Calculated properties

[TM] PtCu3 (P63/mmc): N(E) within ~0.2 eV of E_F = 0.365 states/eV per atom